monoclinic H6TeO6: calculated and measured properties

Formation energy
- calculated, r²SCAN+rVV10: -1.067 eV/atom
- experiment: -1298.7 kJ/mol, or -1.0354 eV/atom (formation enthalpy, 298 K)

Density
- calculated, r²SCAN+rVV10: 3.18 g/cm³
- experiment: 3.07 g/cm³
- experiment: 3.158 g/cm³